Simulation summary

SrO (space group P6_3/mmc) was studied in r2SCAN, where its formation energy equals -2.94 eV per atom. When SrO (cubic, Fm-3m) is measured, the formation enthalpy is -604 kJ/mol, or -3.13 eV/atom.

Within PBEsol, SrMg2Pt3 (space group P6/mmm) is found to have a formation energy of -0.72 eV per atom.

Hf3Sb (space group I-4) was studied in r2SCAN, where its formation energy equals -0.44 eV per atom.

CsScPt4P2 (space group P4/mmm) was studied in r²SCAN+rVV10, where its formation energy equals -0.59 eV per atom.

ordered Hf0.5Zr0.5OSe (space group P2_1) was studied in r2SCAN, where its formation energy equals -2.62 eV per atom.

Within vdW-DF-cx, La2O2Se (space group P-3m1) is found to have a formation energy of -3.19 eV per atom.

Within r2SCAN, Ti3Mo2Si3C (space group P4/mmm) is found to have a formation energy of -0.35 eV per atom.

Within r2SCAN, Mg2Ti3B2O4 (space group R-3m) is found to have a formation energy of -2.31 eV per atom.

ScHBrF (space group Cmc2_1) was studied in HSE06+D3, where its formation energy equals -2.13 eV per atom.

HgIBr (space group Cmc21) was studied in r²SCAN+rVV10, where its formation energy equals -0.43 eV per atom.

KNbSeBr4 (space group C2) was studied in r²SCAN+rVV10, where its formation energy equals -1.24 eV per atom.

TaIr5PtSn (space group P4/mmm) was studied in r2SCAN, where its formation energy equals -0.48 eV per atom.

Within r2SCAN, ordered Cs0.5Rb0.5BF4 (space group R-3m) is found to have a formation energy of -3.25 eV per atom.

La2(N2)(CN2) (space group R-3m) was studied in r²SCAN+rVV10, where its formation energy equals -0.98 eV per atom.

KBi2VO6 (space group P1) (no spin) was studied in r2SCAN, where its formation energy equals -1.81 eV per atom.

Within r2SCAN, AlPO4 (space group Cmcm) is found to have a formation energy of -2.81 eV per atom. Measurements on AlPO4 (phase not stated) find a formation enthalpy of -1733.8 kJ/mol (single crystal, 298 K).